{"compound": "amorphous indium gallium zinc oxide with an atomic ratio of In:Ga:Zn = 2:1:3", "system": "In atom (bonded to 6 O; 3.72 Å from the defect) at interstitial H (charge -1; as a hydroxyl; nearest metals Zn at 2.5 Å, Zn at 2.6 Å, Zn at 2.6 Å, Ga at 2.7 Å and In at 2.7 Å)", "method": "DFT-r2SCAN", "remark": "such values missed their lab check, which had only other elements; a learned potential made the glass; it may ionize in a larger cell; metals trap two of the electrons, and in HSE06 such forms are almost never as stable as charge +1", "quadrupole coupling C_Q of ¹¹⁵In [MHz]": -208, "field-gradient asymmetry η": 0.88}
{"compound": "In2O3 in the amorphous state", "system": "In atom (bonded to 6 O; 2.62 Å from the defect) at interstitial H (charge -1; as H on metal; nearest metals In at 1.7 Å, In at 2.2 Å, In at 2.6 Å, In at 2.8 Å and In at 2.9 Å)", "method": "HSE06 on r2SCAN geometries", "remark": "such values missed their lab check, which had only other elements; a learned potential made the glass; usually not the lowest form at this charge", "quadrupole coupling C_Q of ¹¹⁵In [MHz]": -210}
{"compound": "amorphous In-Zn oxide (In:Zn = 1:5)", "system": "In atom (bonded to 5 O; 2.72 Å from the defect) at two interstitial H from a split H2 (charge 0; as one H on metal and a hydroxyl; the metals nearest to either H are Zn at 1.6 Å, Zn at 2.4 Å, Zn at 2.5 Å, In at 2.6 Å and In at 2.7 Å)", "method": "DFT-r2SCAN", "remark": "such values missed their lab check, which had only other elements; a learned potential made the glass; includes a lasting rearrangement of the glass", "quadrupole coupling C_Q of ¹¹⁵In [MHz]": -147, "field-gradient asymmetry η": 0.53}
{"compound": "indium zinc oxide (amorphous, 1 In per 1 Zn)", "system": "In atom (bonded to 6 O at 2.08 to 2.32 Å), defect-free quenched configuration #5", "method": "r2SCAN with semicore states", "remark": "such values missed their lab check, which had only other elements; a learned potential made the glass", "quadrupole coupling C_Q of ¹¹⁵In [MHz]": -204}
{"compound": "indium zinc oxide (amorphous, 2 In per 1 Zn)", "system": "In atom (bonded to 6 O; to 5 O without the defect; 3.38 Å from the defect) at an O vacancy holding two H (charge +2; as one H on metal and a hydroxyl; the missing O was bonded to 1 In and 2 Zn; nearest metals Zn at 1.7 Å, In at 2.1 Å, Zn at 2.5 Å, In at 3.4 Å and In at 3.5 Å)", "method": "DFT-r2SCAN", "remark": "such values missed their lab check, which had only other elements; a learned potential made the glass", "quadrupole coupling C_Q of ¹¹⁵In [MHz]": -286, "field-gradient asymmetry η": 0.53}
{"compound": "amorphous indium gallium zinc oxide with an atomic ratio of In:Ga:Zn = 10:1:1", "system": "In atom (bonded to 6 O; 3.75 Å from the defect) at an O vacancy (charge +2; the missing O was bonded to 2 In and 1 Ga; nearest metals Ga at 1.3 Å, In at 2.4 Å, In at 2.5 Å, Zn at 2.9 Å and In at 3.3 Å)", "method": "DFT-r2SCAN", "remark": "such values missed their lab check, which had only other elements; a learned potential made the glass; includes a lasting rearrangement of the glass; the sign means little, as η is near 1", "quadrupole coupling C_Q of ¹¹⁵In [MHz]": -219, "field-gradient asymmetry η": 0.90}
{"compound": "amorphous indium gallium zinc oxide with an atomic ratio of In:Ga:Zn = 4:2:3", "system": "In atom (bonded to 4 O; 3.45 Å from the defect) at an O vacancy (charge +2; the missing O was bonded to 2 In, 1 Ga and 1 Zn; nearest metals In at 2.1 Å, Zn at 2.3 Å, Ga at 2.5 Å, In at 2.7 Å and In at 3.4 Å)", "method": "LAK on r2SCAN geometries", "remark": "such values missed their lab check, which had only other elements; a learned potential made the glass", "quadrupole coupling C_Q of ¹¹⁵In [MHz]": -116}
{"compound": "amorphous indium gallium zinc oxide with an atomic ratio of In:Ga:Zn = 1:4:1", "system": "In atom (bonded to 5 O; 2.76 Å from the defect) at interstitial H (charge -1; as a hydroxyl; nearest metals In at 2.4 Å, Ga at 2.5 Å, Ga at 2.7 Å, In at 2.8 Å and In at 2.8 Å)", "method": "DFT-r2SCAN", "remark": "such values missed their lab check, which had only other elements; a learned potential made the glass; metals trap two of the electrons, and in HSE06 such forms are almost never as stable as charge +1; includes a lasting rearrangement of the glass", "quadrupole coupling C_Q of ¹¹⁵In [MHz]": -182, "field-gradient asymmetry η": 0.77}
{"compound": "indium gallium oxide (amorphous, 1 In per 5 Ga)", "system": "In atom (bonded to 6 O at 2.12 to 2.25 Å), defect-free quenched configuration #6", "method": "LAK on r2SCAN geometries", "remark": "such values missed their lab check, which had only other elements; a learned potential made the glass", "quadrupole coupling C_Q of ¹¹⁵In [MHz]": -118}
{"compound": "indium gallium oxide (amorphous, 2 In per 1 Ga)", "system": "In atom (bonded to 7 O; 3.79 Å from the defect) at an O vacancy holding two H (charge 0; as two H on metals; the missing O was bonded to 2 In and 2 Ga; nearest metals In at 1.9 Å, Ga at 2.1 Å, In at 2.1 Å, Ga at 2.9 Å and Ga at 3.4 Å)", "method": "DFT-r2SCAN", "remark": "such values missed their lab check, which had only other elements; a learned potential made the glass; includes a lasting rearrangement of the glass", "quadrupole coupling C_Q of ¹¹⁵In [MHz]": -204, "field-gradient asymmetry η": 0.28}
{"compound": "amorphous indium gallium zinc oxide with an atomic ratio of In:Ga:Zn = 3:2:1", "system": "In atom (bonded to 5 O and 1 H; to 6 O without the defect; 1.95 Å from the defect) at an O vacancy holding two H (charge 0; as two H on metals; the missing O was bonded to 1 In and 2 Ga; nearest metals Ga at 2.1 Å, In at 2.1 Å, Ga at 2.4 Å, Ga at 3.2 Å and In at 3.7 Å)", "method": "DFT-r2SCAN", "remark": "such values missed their lab check, which had only other elements; a learned potential made the glass", "quadrupole coupling C_Q of ¹¹⁵In [MHz]": 148, "field-gradient asymmetry η": 0.51}
{"compound": "indium gallium oxide (amorphous, 1 In per 2 Ga)", "system": "In atom (bonded to 5 O; to 6 O without the defect; 3.12 Å from the defect) at an O vacancy (charge 0; the missing O was bonded to 3 Ga; nearest metals Ga at 1.5 Å, Ga at 1.6 Å, Ga at 2.6 Å, In at 3.1 Å and Ga at 3.4 Å)", "method": "LAK on r2SCAN geometries", "remark": "such values missed their lab check, which had only other elements; a learned potential made the glass", "quadrupole coupling C_Q of ¹¹⁵In [MHz]": -390}